a bilayer of MoSiGeN4 (N-Si-N-Mo-N-Ge-N from the bottom) on WSi2N4 midway between AbBcBbA BaAcAaB and AbBcBbA CbBaBbC stacking, sites lettered from the bottom, anions in capitals, strained to a common lattice
functional: rev-vdW-DF2
remark: not checked against measurements
ΔE relative to AbBcBbA BaAcAaB stacking: 35.26 meV per unit cell
interlayer gap Δz between the interfacial atomic planes: 3.092 Å
dipole potential step (upper vacuum relative to lower vacuum): -568.8 mV